DFT results

1. Hf₈Sn(100) surface (I4/mmm), 4.7 Å thick layer: vdW-DF-C09 (remark: doubtful: it includes the strain energy of another functional's geometry) surface energy per unit area 2.39 J/m^2